Calculated properties

At the hybrid DFT (HSE06) level, As₄W₃ (No. 139) shows a D(E) averaged from about 0.2 eV below to about 0.2 eV above E_F of 0.519 states/eV per atom.
According to r²SCANh, GaInN₂ (No. 156) has a mean atomic volume of 13.4 Å^3/atom.
According to PBE0, HgMgTe₄Zn₂ (No. 156) has a lowest zone-center optical phonon frequency (negative if imaginary) of 25.87 cm⁻¹.
At the DFT-PBEsol level, AgAuBa₂O₄ (No. 12) shows a ΔE_f of -1.47 eV/atom.
According to DFT (r2SCAN), CsF₆KPb (No. 149) has an ε_∞ (isotropic average) of 1.929, a long-wavelength refractive index n_∞ averaged over polarisation directions of 1.389 and a birefringence Δn (n_e − n_o) of -0.021.
At the SCAN level, Au₄CuSi (No. 65) shows a D(E) averaged from about 0.2 eV below to about 0.2 eV above E_F of 0.291 states/eV per atom.
According to r²SCAN+D3(BJ), CNb₂Se₂ (No. 166) has a unit-cell edge length a of 3.320 Å, a unit-cell edge length c of 27.23 Å, a density of 6.819 g/cm^3 and an average nearest-neighbor distance of 2.391 Å.
At the DFT-PBEsol level, BiBrCa₂ (No. 166) (uniaxial strain ∥ [0001]: +2%, transverse dimensions constant) shows a strain energy of 1.274 meV/atom and a uniaxial stress σ (positive in tension) of 0.641 GPa.
According to r²SCAN+SOC, N₂ScTa (No. 194) has a ΔE_f of -1.87 eV/atom.
According to DFT (r2SCAN), LaO₆SbSn (No. 149) has a lowest zone-center optical phonon frequency (negative if imaginary) of 123.1 cm⁻¹, a κ_l,avg (300 K) of 8.518 W/(m K), a lattice contribution to the thermal conductivity normal to the c axis at 300 K of 9.462 W/(m K), a c-axis component of the lattice thermal conductivity tensor at 300 K of 6.630 W/(m K) and an average lattice thermal conductivity of the isotopically pure crystal at 300 K of 8.573 W/(m K).
At the DFT (LDA) level, Nb₃Se (No. 223) shows a ΔE_f of -0.27 eV/atom.
According to DFT-PBEsol, ScAgCuMg (F-43m) has a mean atomic volume of 17.1 Å^3/atom.
According to hybrid DFT (HSE06), In₃Pd₂Pt (No. 164) has a mean atomic volume of 17.5 Å^3/atom.
At the SevenNet-l3i5 (machine-learned potential) level, TaNb2MoCo2 (Fmm2) shows a mean atomic volume of 15.3 Å^3/atom.
At the DFT (r2SCAN) level, Br₅CdClKSb (No. 1) shows a density of 3.733 g/cm^3, an average nearest-neighbor distance of 2.782 Å, a unit-cell edge length a of 7.106 Å, a unit cell dimension b of 7.118 Å, a unit-cell edge length c of 7.127 Å and an average distance between Cl and its 2 nearest neighbours of 2.670 Å.
According to hybrid DFT (HSE06), BiCdK₂SbSr (No. 24) has a calculated electronic band gap of 0.85 eV.